Calculated properties

The reaction [C8H17O3P]H* + RuO4 → [C8H17O3P]ORuO2(OH)* at a full inhibitor layer of octylphosphonic acid (bound by OctPO3H2 + OH* → PC8H18O3* + H2O; 4.1 per nm²), less one molecule per cell, on amorphous SiO2 with 4.1 OH per nm² (1.45 nm² cell) was studied in HSE06-D3(BJ)//r2SCAN+rVV10 (remark: not checked against measurements; an unconfirmed saddle; one patch of a glass that a learned potential made; the reference layer relaxed to a lower form; the slab has a lower form), where its E<sub>TS</sub> relative to the separated reactants equals 0.71 eV and its activation energy from the adsorbed state equals 1.28 eV.
Within optB88-vdW//r2SCAN+rVV10, the reaction O-H* + Ru(tmm)(CO)3 → O-Ru(CO)3(tmm·H)* (Ru(tmm)(CO)3 = tricarbonyl(trimethylenemethane)ruthenium) at a full inhibitor layer of bis(dimethylamino)dimethylsilane (bound by SiMe2(NMe2)2 + H* → SiC4H12N* + C2H7N; 2.0 per nm²) on OH- and NH-terminated β-Si<sub>3</sub>N<sub>4</sub>(0001) (6.0 OH/nm², 6.0 NH/nm²) (1.50 nm² cell) (remark: not checked against measurements; a structure isn't fully relaxed; from a constrained structure, not a true saddle; the slab has a lower form) is found to have an E<sub>TS</sub> relative to the separated reactants of 3.54 eV, an activation energy from the adsorbed state of 4.11 eV and a ΔE<sub>TS</sub>, inhibited minus uninhibited surface, each at its best site of 2.86 eV.